1. KLaHf2O6 [Pmm2]: optB88-vdW enthalpy of formation -3.7 eV/atom
2. CsKNa2Au4 [Pmmm], 3 + 3 superlattice: DFT (PBE) volumetric mass density 7.226 g/cm3, mean nearest-neighbor separation 3.174 Å, length of lattice vector a 3.842 Å, lattice parameter b 7.790 Å, lattice constant c 23.17 Å, average distance from Cs to its 14 nearest neighbors 3.787 Å